Compound; Case; Functional; Remark; Cu 2p3/2 core-level shift with respect to the substrate line [eV]
pristine Cu2O (111) facet; "surface Cu atom (bonded to O, and to Zn of the adsorbate; 1.2 Å below the adsorbate-free surface's top heavy atom) beside reacted ZnEt2 (split into C2H5Zn (on Cu and O) and C2H5O (with O from the slab, with no bond to the surface)), surface concentration Γ = 0.81 nm⁻²"; HSE06 ΔSCF on r2SCAN+rVV10 geometries; "its lab check passed, but had no case like this; another termination may be more stable; the surface is metastable, as it has a lower form; includes a rearrangement of the slab; other products may be lower; less sure for a transition metal in a compound"; 0.58